Calculated properties

Task: estimate the HSE06 result for rhombohedral perovskite AlBiO3 (-1% biaxial strain in the (10-10) plane).
Answer: cell volume per atom 11 Å^3/atom

Q: What does PET-MAD-S 1.6 (machine-learned potential) give for rhombohedral Ag2F3 [R-3c] (started as R-3c)?
A: The cell volume per atom is 15 Å^3/atom.

Q: What does r²SCAN give for trigonal CaSrO2 [P-3m1] (P-3m1 order with 12% unlike pairs)?
A: The cell volume per atom is 15 Å^3/atom.

Task: estimate the HSE06+D3 result for tetragonal CSe2 [P42/mnm].
Answer: density 2.638 g cm⁻³, mean nearest-neighbour distance 1.686 Å, lattice parameter a 5.794 Å, c lattice constant 6.374 Å and average distance from the Se site to the atoms in its nearest-neighbour shell 1.686 Å

Q: What does HSE06 give for Rh3Al3Si [R-3m]?
A: The bulk modulus K is 189 GPa.

Q: What does r²SCAN+SOC give for tetragonal Au2Pt9Mn [P4/mmm]?
A: The magnetization M is 0.4 μB/atom.

Q: What does r²SCAN give for rhombohedral PtRuGe2Si2 [R-3m]?
A: The theoretical bandgap energy is 0.0 eV.

Q: What does PET-OMAD-S (machine-learned potential) give for hexagonal AlPd2Ta [P63/mmc]?
A: The formation energy per atom is -0.5 eV per atom.